DFT results

At the HSE06 level, V4AuC2P [P-6m2] (on the lattice of Ta4AuC2P) shows an average DOS within approximately ±0.2 eV of the Fermi level of 0.460 states/eV per atom.

According to HSEsol, TaInS₂ [P6̄m2] has an average DOS within approximately ±0.2 eV of the Fermi level of 0.291 states/eV per atom and a Fermi velocity averaged over the Fermi surface of 4.636 10⁵ m/s.

According to LDA, Zr₄FeNi [P4/mmm] has an average DOS within approximately ±0.2 eV of the Fermi level of 1.179 states/eV per atom, a spin polarisation of the electronic states near the Fermi level of 0.46 % and a maximum site-projected spin moment of 0.343 μB.

At the MS-B86bl level, LaNi3Cu2 [P6/mmm] (-1.2% biaxial strain in the (0001) plane) shows an average DOS within approximately ±0.2 eV of the Fermi level of 0.593 states/eV per atom.

At the TM level, CaZn₂GaSi [I4mm] shows an average DOS within approximately ±0.2 eV of the Fermi level of 0.200 states/eV per atom.

According to PBEsol, Zr2Nb [I4/mmm] has an average DOS within approximately ±0.2 eV of the Fermi level of 1.648 states/eV per atom, a Fermi velocity averaged over the Fermi surface of 3.499 10⁵ m/s, a direction-averaged ω_p of 5.938 eV, a bare in-plane plasma frequency ω_p,ab of 6.433 eV, a free-carrier plasma energy in the c direction of 4.796 eV and a direction-averaged ρλ of 6.125 10⁻¹⁶ Ω m².

According to r2SCAN, Gd₂MnCo₂ [Immm] (remark: not the ground state) has an average DOS within approximately ±0.2 eV of the Fermi level of 0.849 states/eV per atom, a spin polarisation of the electronic states near the Fermi level of -26.02 %, a Voigt–Reuss–Hill shear modulus of 17.97 GPa, a polycrystalline Young's modulus (Hill) of 49.82 GPa, a maximum site-projected spin moment of 6.997 μB and a Poisson's ratio (Voigt–Reuss–Hill average) of 0.386.

According to WC, Zr₂N [I4₁/amd] (+4.5% biaxial strain in the (001) plane, other dimensions held) has an average DOS within approximately ±0.2 eV of the Fermi level of 0.511 states/eV per atom.

At the HSE03 level, Sc₂RuIn [P4/mmm] (at 1 GPa) shows an average DOS within approximately ±0.2 eV of the Fermi level of 0.276 states/eV per atom and a Fermi velocity averaged over the Fermi surface of 6.818 10⁵ m/s.

According to MGGAC, WMn₂ [Fd3̄m] has an average DOS within approximately ±0.2 eV of the Fermi level of 1.103 states/eV per atom.

According to MS0, W₃Si₄ [I4/mmm] (+2.25% shear strain between [110] and [001]) has an average DOS within approximately ±0.2 eV of the Fermi level of 0.155 states/eV per atom, a strain energy per atom of 4.858 meV atom⁻¹ and a σ_shear of 5.058 GPa.

At the OFR2 level, LaNi2Ag3 [P6/mmm] shows an average DOS within approximately ±0.2 eV of the Fermi level of 0.377 states/eV per atom.